{"compound": "bare tetragonal SrTiO3(001), TiO2-ended", "system": "ordered monolayer of C6H6O (R-OH → RO* + H*, R = phenyl, H* on a surface anion), molecular coverage 2.2 nm⁻², 2 per periodic cell", "method": "optB88-vdW on rev-vdW-DF2 geometries", "remark": "not checked against measurements", "grafting energy per molecule from the vapour onto the ungrafted surface (favourable when negative) [eV]": -2.06}
{"compound": "bare Pt(111)", "system": "ordered monolayer of the carboxylic acid C12H24O2 (R-COOH → RCOO* + ½ H2, R = undecyl), 5 molecules per nm², 1 per cell", "method": "BEEF-vdW on rev-vdW-DF2 geometries", "remark": "not checked against measurements", "grafting energy per molecule from the vapour onto the ungrafted surface (favourable when negative) [eV]": -0.49, "bare-substrate work function [eV]": 5.92}
{"compound": "pristine (110) face of RuO₂", "system": "ordered monolayer of the carboxylic acid C13H26O2 (R-COOH → RCOO* + H*, R = dodecyl, H* on a surface anion), molecular coverage 5.1 nm⁻², 2 per periodic cell", "method": "BEEF-vdW on rev-vdW-DF2 geometries", "remark": "not checked against measurements; r2SCAN+rVV10's magnetism here may be an artefact; not every molecule is bonded to the surface; protons moved, so the layer isn't quite the equation's product; without spin, though the layer may be magnetic", "grafting energy per molecule from the vapour onto the ungrafted surface (favourable when negative) [eV]": -2.23}
{"compound": "bare Ag(111)", "system": "ordered monolayer of the phosphonic acid C2H7O3P (R-PO(OH)2 → RPO3H* + ½ H2, R = ethyl), 3.97 molecules per nm², 2 per cell", "method": "rev-vdW-DF2", "remark": "not checked against measurements", "grafting energy per molecule from the vapour onto the ungrafted surface (favourable when negative) [eV]": -1.24, "monolayer formation energy per unit area from the uncoated surface and the gas (negative if favourable) [eV/nm²]": -4.9, "bare-substrate work function [eV]": 4.79}
{"compound": "clean Cu(100) single-crystal surface", "system": "ordered monolayer of the thiol C7H8S (R-SH → RS* + ½ H2, R = benzyl), molecular coverage 5.26 nm⁻², 2 per periodic cell", "method": "optB88-vdW on rev-vdW-DF2 geometries", "remark": "not checked against measurements; without the metal adatoms that real thiolates bind", "grafting energy per molecule from the vapour onto the ungrafted surface (favourable when negative) [eV]": -1.81}
{"compound": "pristine (101̄0) face of AlN", "system": "ordered monolayer of the phosphonic acid C11H25O3P (R-PO(OH)2 → RPO3H* + H*, R = undecyl, H* on a surface anion), molecular coverage 2.59 nm⁻², 2 per periodic cell", "method": "optB88-vdW on rev-vdW-DF2 geometries", "remark": "not checked against measurements; protons moved, so the layer isn't quite the equation's product", "grafting energy per molecule from the vapour onto the ungrafted surface (favourable when negative) [eV]": -7.65}
{"compound": "unpassivated (110) face of rutile-structured TiO₂", "system": "ordered monolayer of the alcohol C12H26O (R-OH → RO* + H*, R = dodecyl, H* on a surface anion), molecular coverage 5.23 nm⁻², 2 per periodic cell", "method": "optB88-vdW on rev-vdW-DF2 geometries", "remark": "not checked against measurements; sensitive to the slab's thickness; not every molecule is bonded to the surface; protons moved, so the layer isn't quite the equation's product", "grafting energy per molecule from the vapour onto the ungrafted surface (favourable when negative) [eV]": -2.34}
{"compound": "pristine (100) face of MgO", "system": "ordered monolayer of the sulfonic acid C10H5F17O3S (R-SO3H → RSO3* + H*, R = 1H,1H,2H,2H-perfluorodecyl, H* on a surface anion), molecular coverage 2.84 nm⁻², 1 per periodic cell", "method": "rev-vdW-DF2", "remark": "not checked against measurements", "grafting energy per molecule from the vapour onto the ungrafted surface (favourable when negative) [eV]": -2.71, "monolayer formation energy per unit area from the uncoated surface and the gas (negative if favourable) [eV/nm²]": -7.7}